{"formula": "β-Si₃N₄(0001) slab with 6.0 NH₂ and 6.0 NH surface sites per nm²", "case": "reaction N-SiH2(NEt2)* + NH3 + NH3 → N-SiH2(NH2)* + HNEt2 + NH3 (co-reactant's ligand exchange; following N-H* + SiH2(NEt2)2 → N-SiH2(NEt2)* + HNEt2; the grafted Si is bonded to one NH of the surface), periodic cell with a 1.50 nm² cross section", "xc": "HSE06-D3(BJ)//r2SCAN+rVV10 with a CCSD(T) cluster correction", "remark": "not checked against measurements", "E_ads of both molecules co-adsorbed before reaction, negative when bound [eV]": -0.66, "energy of reaction ΔE_r (reactants and products both separated) [eV]": 0.17, "relative energy of the adsorbed product state before desorption (separated reactants = 0) [eV]": -0.57, "joint desorption energy of the two gaseous products [eV]": 0.75}
{"formula": "(101) α-cristobalite SiO₂ bearing 4.9 OCH₃ groups per nm²", "case": "etch step (*O)3Si(OCH3) + HF(g) + NH3(g) → (*O)3SiF + CH3OH(g) + NH3(g) (HF replacing OCH3, with NH3 as the proton's relay), periodic slab with a lateral area of 1.63 nm²", "xc": "HSE06-D3(BJ)//r2SCAN+rVV10 with a CCSD(T) cluster correction", "remark": "not checked against measurements", "combined adsorption energy E_ads of both molecules in the pre-reaction complex (negative if favourable) [eV]": -0.93, "energy of reaction for infinitely separated reactants and products [eV]": -0.23, "relative energy of the adsorbed product state (separated reactants = 0) [eV]": -0.97, "ΔE for desorbing both volatile reaction products [eV]": 0.73}